First-principles data

## TiTaW6 in P4/mmm, Bi substituting for Ta, 1 in 4
r²SCAN+SOC results
DOS within ~0.4 eV of E_F: 0.557 states/eV per atom